With GGA-PBEsol, we obtain for the (111) facet of Pt-Hg compound Pt3Hg (space group #221) (11.5 Å thin film) a workfunction of 5.32 eV.

Calculations on the Li2CdSiGe2(11-20) surface (space group #160) (8.7 Å thin film) with PBEsol+D3(BJ) (remark: doubtful) yield a workfunction of 3.71 eV.

With BLYP, we obtain for a cadmium substitutional on antimony (CdSb) in a sheet of BiSbTe3 (1 in every 4 substituted) (remark: doubtful) a workfunction of 4.89 eV.

Calculations on the (100) facet of Cr-Co-Cu compound CrCoCu (space group #44) (3.7 Å thin film) with optB88-vdW (remark: doubtful) yield a workfunction of 4.23 eV.

Calculations on the (010) surface of CoNiB (space group Ima2) (9.8 Å film) with GGA-PBEsol yield a workfunction of 4.41 eV.

Calculations on the (100) facet of Ti-Mo compound TiMo (space group #65) (7.9 Å thin film) with PBE+rVV10L yield a workfunction of 3.77 eV.

Calculations on a (001)-cut slab of Cu (ca. 14 Å thick, outermost copper exchanged for palladium) with r2SCAN+rVV10 yield a workfunction of 5.18 eV.

With GGA-PBEsol, we obtain for the (010) facet of Cd-In compound Cd3In (space group #71) (5.5 Å thin film) a workfunction of 4.11 eV.